Simulation summary

Within r2SCAN, Sc5InAl2 in I4/mcm, No. 140 is found to have a DOS within ~0.4 eV of EF of 0.924 states/eV per atom.